With DFT (r2SCAN), we obtain for sodium oxide [P63/mmc, No. 194] a total energy with respect to the R-3m structure of 82.10 meV/atom.

Calculations on In3Au3Ni3Co [P3m1, No. 156] with DFT (r2SCAN) yield a density of 11.57 g/cm³, a mean NN distance of 2.575 angstrom, an a-axis lattice constant of 4.291 angstrom, a unit cell dimension c of 10.53 angstrom and an avg. NN distance at the Co site (11 neighbors) of 2.711 angstrom.

Calculations on ZnTa2C [R-3m, No. 166] (on the lattice of Mo2ZnC) with DFT (r2SCAN) yield a compression modulus of 262 GPa.

Calculations on ordered Si0.5Ge0.375Sn0.125 [Amm2, No. 38] (at 4 GPa) with hybrid DFT (HSE06) yield a first-shell Sn bond distance (max.) of 2.505 angstrom and a volume change of -4.495 %.